Computed values

* monoclinic hafnia (space group #14), arsenic on the oxygen site, q = 0, S = 1/2, 3-fold coordinated O site with a mean Hf–O distance of 2.08 Å, approximate C1 symmetry: hybrid DFT (HSE06) (remark: this charge is never the stable one) total spin population on the As atoms 0.57 electrons, total spin population on the Hf atoms 0.11 electrons, total spin population on the O atoms 0.32 electrons
* InGaZnO4 (space group P2/m), vacancy of Zn next to interstitial H, with its cations ordered, net spin 1 μB at charge +2 and 0 μB at charge +1: HISS mass-weighted displacement ΔQ between charge states +2 and +1 3.30 amu^½ Å, maximum ionic displacement between the +2 and +1 charge states 0.23 Å
* bulk Cu (space group Fm-3m), etch reaction Cu(s) + 2 HCl(g) + TMEDA(g) → CuCl2(TMEDA)(g) + H2(g) (TMEDA = tetramethylethylenediamine): r2SCAN+rVV10 overall reaction energy, normalized per atom removed -0.52 eV
* platinum silicide (space group #62), aluminum on the platinum site: RPBE + defect scattering theory (remark: not checked against measurements; the crystal distorts easily, so it may depend on the cell) average residual resistivity per at.% over crystal directions, dilute limit 35.2 μΩ cm per at.%
* bare TiN(100), reaction MoO2Cl2 → MoO2Cl2* (between the inhibitors) at a full inhibitor layer of aniline (bound by aniline → C6H6N* + ½ H2; 4.5 per nm²), 1.78 nm² cell, gas at 10 Pa: transition-state theory on r2SCAN+rVV10 (remark: not checked against measurements; from a constrained structure, not a true saddle; its electronic state is in doubt; the top may be a constrained point on the way into the layer; with estimated vibrations) log10 of the net turnover frequency in s⁻¹ at 250 °C, neglecting competing reactions -8.6, log10 of the net turnover frequency in s⁻¹ at 400 °C, neglecting competing reactions -6.8, log10 of the net turnover frequency in s⁻¹ at 550 °C, neglecting competing reactions -5.6
* gas-phase reaction CH3N(CH3)CH2C(CH3)O → CH3C(CH2)O + N(CH3)2: a collision-limit estimate on ωB97M(2)//PBE0-D3(BJ) with Lindemann falloff (remark: not checked against measurements) log10 of the upper-bound rate coefficient in s⁻¹ (300 °C, 100 Pa N2 buffer gas) -8.0
* SiMe3(OMe) adsorbed on amorphous SiO2 with 4.1 Si-CH3 per nm², coverage 0.69 per nm², intact: r2SCAN+rVV10 (remark: one small patch, and a learned potential made the glass) deformation energy of the surface 0.13 eV, deformation energy of the adsorbate 0.03 eV, ΔE_int of the deformed adsorbate and slab -0.72 eV, change in nonlocal dispersion energy on adsorption -0.52 eV
* amorphous indium gallium zinc oxide with an atomic ratio of In:Ga:Zn = 3:1:2, O atom (bonded to 2 In and 2 Zn; 2.37 Å from the defect) at interstitial H (charge -1; as H on metal; nearest metals In at 1.7 Å, Zn at 2.4 Å, Zn at 2.4 Å, Zn at 2.5 Å and In at 2.8 Å): LAK on r2SCAN geometries (remark: such values missed their lab check; a learned potential made the glass; usually not the lowest form at this charge; the sign means little, as η is near 1) C_Q(¹⁷O) 2.31 MHz
* amorphous In-Ga oxide (In:Ga = 2:1), O atom (bonded to 3 In and 1 Ga; to 4 In and 1 Ga without the defect; 3.21 Å from the defect) at an O vacancy holding two H (charge 0; as two H on metals; the missing O was bonded to 4 In; nearest metals In at 2.1 Å, In at 2.2 Å, In at 2.6 Å, In at 2.6 Å and In at 3.5 Å): DFT (r2SCAN) (remark: such values missed their lab check; a learned potential made the glass) C_Q(¹⁷O) 1.98 MHz, η (EFG) 0.74
* clean Ge(111) 2×2 surface with Ge adatoms, reaction SiH2Cl2(g) → SiHCl2* + H* (dissociative adsorption; SiHCl2 goes to the Ge rest atom and H to the Ge adatom) at an adatom and the nearest rest atom (bare Ge and bare Ge), A = 1.66 nm² per surface cell: transition-state theory on r2SCAN+rVV10 (remark: this method missed its lab check on barriers) log10 of the gas-surface reaction rate in s⁻¹ per free site at a reactant gas pressure of 1 Torr and 300 °C -1.6, log10 of the gas-surface reaction rate in s⁻¹ per free site at a reactant gas pressure of 1 Torr and 400 °C -1.2, log10 of the gas-surface reaction rate in s⁻¹ per free site at a reactant gas pressure of 1 Torr and 500 °C -0.9, log10(k/s⁻¹) from the adsorbed state at 300 °C 6.2, log10(k/s⁻¹) from the adsorbed state at 400 °C 6.9, log10(k/s⁻¹) from the adsorbed state at 500 °C 7.5
* thermal ALD of Mo on Mo(321) from MoO2I2, then B2H6, doses: 10 Pa for 2 s then 100 Pa for 10 s, with 5 s purges: a mean-field microkinetic model on rev-vdW-DF2 (worse than guessing on published processes) (remark: this model missed its lab check; every site acts as a step edge in the model; saturation is unsure, as dense layers rebuild the surface; no growth of Mo, with solid B favoured; that may be false, as this functional puts deposition too far uphill) net growth per cycle (GPC) of Mo at 200 °C 0.00 atoms/nm², net growth per cycle (GPC) of Mo at 400 °C 0.00 atoms/nm²
* gaseous MoCl2(OEt)⁻, quintet, anion of: dichloro(ethoxo)molybdenum: ωB97X-D3(BJ) q_Hirshfeld(Mo) 0.32 e, minimum Hirshfeld charge on a single Cl atom -0.45 e, most positive Cl net atomic charge by Hirshfeld partitioning -0.43 e, stockholder (Hirshfeld) charge on the EtO ligand -0.44 e, Mo Hirshfeld spin population 3.56, lowest Hirshfeld spin population among the chlorine atoms 0.12
* bare C54-TiSi2(001), surface Si atom (bonded to 4 Ti and Si, and to Al of the adsorbate; level with the adsorbate-free surface's top heavy atom) beside intact adsorbed AlEt3, coverage 0.64 per nm²: r2SCAN ΔSCF on r2SCAN+rVV10 geometries (remark: its lab check passed, but had no case like this; the thin slab distorts; the surface is metastable, as it has a lower form) silicon 2p3/2 electron binding energy below the Fermi level after calibration against a single experimental peak 98.97 eV, Si 2p3/2 binding energy shift relative to the substrate peak 0.00 eV, initial-state contribution to the substrate-referenced silicon 2p3/2 binding-energy shift 0.12 eV, final-state relaxation term in BE(Si 2p3/2) − BE(substrate Si 2p3/2) -0.12 eV
* gas-phase ion-pair formation e⁻ + HfCp2Me → HfCp2⁺ + CH3⁻ + e⁻: B2GP-PLYP-D3(BJ)//ωB97X-D3(BJ) (remark: not checked against measurements) thermochemical reaction threshold ΔE(0 K) 8.55 eV
* surface-bound NH2 on the mixed Al/Ir-terminated (110) plane of IrAl, in-plane cell area 1.02 nm²: optB88-vdW//rev-vdW-DF2 (remark: not checked against measurements; lies above a mixture of thinner and denser layers in rev-vdW-DF2) average formation energy per adsorbate at a coverage of 9.8 nm⁻², relative to gas-phase NH3 and H2 -0.26 eV
* gaseous AlMe2(OSiMe3), name: dimethyl(trimethylsiloxo)aluminium: B2GP-PLYP-D3(BJ)//ωB97X-D3(BJ) (remark: not checked against measurements) first vertical ionization energy 9.63 eV, ionization energy (adiabatic) 8.89 eV
* single Na interstitial in low-density amorphous SiO2, charge state 0, averaged over cells: DFT (r2SCAN) (remark: the glass is a bond-switching model; charge or spin leaves the guest in some cells) Bader net charge q_B of Na at the top of the migration barrier 0.67 e, total magnetization at the diffusion saddle point 1 μ_B, d_min(Na–X), X = any atom, migration saddle point 2.51 Å, transition-state strain energy of the glass matrix for migration 1.40 eV
* V_O near the Al2O3/Al0.25Ga0.75N(0001) interface, 1.1 Å into the amorphous Al2O3 from interface 1, the Ga face, (0001), of Al0.25Ga0.75N against Al2O3, at a site bonded to 2 Al + 1 Ga, Fermi level at the VBM of Al0.25Ga0.75N, against O2 molecules: hybrid DFT (HSE06) (remark: one site in one model; not checked against measurements) E_f (q = +1) 2.93 eV, E_f (q = 0) 5.52 eV
* the gas-phase ion-pair formation e⁻ + RuMeF3 → RuMeF2⁺ + F⁻ + e⁻: r2SCAN-D4//ωB97X-D3(BJ) (remark: not checked against measurements; a ground state's spin is unsure) thermochemical reaction threshold ΔE(0 K) 9.56 eV
* gaseous ReO3(OH), name: hydroxotrioxorhenium: ωB97M-V//ωB97X-D3(BJ) (remark: not checked against measurements) first vertical ionization energy 12.05 eV, ionization energy (adiabatic) 11.60 eV, electron affinity E(optimized neutral) − E(optimized anion) 1.72 eV
* the reaction Al(CH3)Br* → Al(CH3)* + Br* on Al-terminated γ-TiAl(110): harmonic transition-state theory on optB88-vdW//rev-vdW-DF2 (remark: the same calculation in rev-vdW-DF2 missed its lab check on barriers) decadic logarithm of the forward rate coefficient in s⁻¹ at 200 °C 11.6, decadic logarithm of the forward rate coefficient in s⁻¹ at 300 °C 11.8, decadic logarithm of the forward rate coefficient in s⁻¹ at 400 °C 11.9, log10 k_b (s⁻¹ per site, unit coverages) at 300 °C 11.8
* silicon, molybdenum on a lattice site, defect conc. 1E20/cm³, zero charge, 2 unpaired e⁻: HSE06 (partly with r2SCAN force constants) + T-matrix and Boltzmann transport (remark: the same calculation in r2SCAN missed its lab check; leaves out scattering by the defect's spin or reorientation; from a small supercell, whose images affect the defect strongly) average phonon-defect scattering rate at 1 THz due to force-constant changes only 0.14 ns⁻¹, average phonon-defect scattering rate at 1.5 THz due to force-constant changes only 0.74 ns⁻¹, average phonon-defect scattering rate at 2 THz due to force-constant changes only 2.7 ns⁻¹, average phonon-defect scattering rate at 3 THz due to force-constant changes only 49 ns⁻¹, average phonon-defect scattering rate at 4 THz due to force-constant changes only 180 ns⁻¹, average phonon-defect scattering rate at 6 THz due to force-constant changes only 100 ns⁻¹
* Cu2O(100) with 5.6 bridging OH per nm² (a model of copper's native oxide), reaction O-H* + Hf(NO3)4 → O-Hf(NO3)3* + HNO3, 1.43 nm² cell: HSE06-D3(BJ)//r2SCAN+rVV10 (remark: r2SCAN+rVV10 missed its lab check on barriers) surface reaction barrier starting from the adsorbed state 0.53 eV, TS energy relative to separated reactants -1.17 eV
* antipolar orthorhombic (Pbca) ZrO2 with Ba on 3.12% of the cation sites and compensating vacancies on 1.56% of the O sites, clamped to the polar phase's (001) plane at -3% biaxial strain, in its own lowest orientation, one quasi-random Zr31BaO63 cell: r2SCAN+rVV10 unit-cell volume per cation site 33.57 Å^3, σ_∥ (mean in-plane stress, tensile positive) -3.4 GPa
* thermal ALD of NiSi on Ni/Si-terminated NiSi(111) from Ni(iPr-amd)2, then SiH4, doses: 10 Pa for 2 s then 100 Pa for 10 s, with 5 s purges, iPr-amd: N,N'-diisopropylacetamidinate: a mean-field microkinetic model on rev-vdW-DF2 (worse than guessing on published processes) (remark: this model missed its lab check; growth from the precursor alone may be false; the precursor already loosens a ligand as it lands; the model has no sink for the precursor's carbon, so any that stays limits growth; no growth of NiSi, with solid SiC favoured; that may be false, as this functional puts deposition too far uphill) net growth per cycle (GPC) of Ni at 400 °C 0.00 atoms/nm², net growth per cycle (GPC) of Si at 400 °C 0.00 atoms/nm²
* an extra Sn atom in hydrogenated amorphous silicon carbonitride (SiCN:H) with 39% H, charge 0, mean over cells: r2SCAN+rVV10 on r2SCAN geometries (remark: not checked against measurements; the glass is a bond-switching model; a lower path may be missing; an electronic state is unsure) ΔE‡ for 10 Å migration from the lowest-energy site 2.66 eV
* SiH2(NEt2)2 adsorbed on bare Ru(0001), coverage 0.63 per nm², intact: rev-vdW-DF2 (remark: the same calculation in r2SCAN+rVV10 missed its lab check; at best metastable, as a reacted form is lower in r2SCAN+rVV10) ΔE_ads (negative means binding) -1.25 eV
* w-AlN(0001) capacitor with MoO2-terminated SrMoO3(001) electrodes under short-circuit boundary conditions, 8 cation planes thick, cubic perovskite SrMoO3 strained to fit the film, single domain, at the interface that the polarization points toward: r2SCAN+rVV10 (remark: not checked against measurements; an electrode reconstructed; an interface reacted) distance between the film's outermost cation plane and the first electrode plane 2.24 Å, first-layer buckling of the electrode 1.70 Å, Bader charge per unit area of the electrode half nearer the interface -6.21 e/nm², Bader atomic charge averaged over the film's outermost N atoms -2.38 e, max. height of film N above the film's terminating cation layer -0.46 Å
* step from cyclo[CH(O)CH2CH2CHCHCH2CH2CH]* and O* (initial state) to cyclo[CCH2CH2CH(O)CHCH2CH2CH]* and OH* (final state) on the Rh(111) facet: harmonic transition-state theory on r2SCAN+rVV10//rev-vdW-DF2 (remark: the same calculation in rev-vdW-DF2 missed its lab check on barriers; the slab's lower magnetic state isn't used) log10 of the forward rate coefficient in s⁻¹ per surface site at 200 °C, for unit coverages of the reactants 2.1, log10 of the forward rate coefficient in s⁻¹ per surface site at 300 °C, for unit coverages of the reactants 4.1, log10 of the forward rate coefficient in s⁻¹ per surface site at 400 °C, for unit coverages of the reactants 5.5, log10 k_b (s⁻¹ per site, unit coverages) at 300 °C 1.2
* gas-phase dissociative ionization e⁻ + ZnMe2(py) → ZnMe(py) + CH3⁺ + 2 e⁻, py: pyridine: ωB97M-V//ωB97X-D3(BJ) (remark: not checked against measurements) thermochemical reaction threshold ΔE(0 K) 12.78 eV
* gas-phase dissociative electron attachment e⁻ + GeMe2(NH2)2 → GeMe(NH2)2 + CH3⁻: PBE0-D3(BJ)//ωB97X-D3(BJ) (remark: not checked against measurements) thermochemical reaction threshold ΔE(0 K) 3.29 eV
* H interstitial in amorphous In-Sn-Zn-O (In:Sn:Zn = 3:1:2), 145-atom cell, configuration 4: hybrid DFT (HSE06) (remark: a learned potential made the glass; not checked against measurements; the RPA puts such levels lower in energy) charge transition level ε(+1/-1) below the CBM using the lowest-energy site of each charge state (-1 state restricted to the hydride) -1.15 eV, energy of the conduction band minimum relative to the (+1/-1) transition level, between each charge state's most favourable site -0.58 eV